Zr3US4Se4 in Pm, monoclinic was studied in HSE12s (remark: doubtful: it includes the strain energy of another functional's geometry), where its energy of mixing from USSe and ZrSSe in the Pnma structure equals 22.27 meV/atom.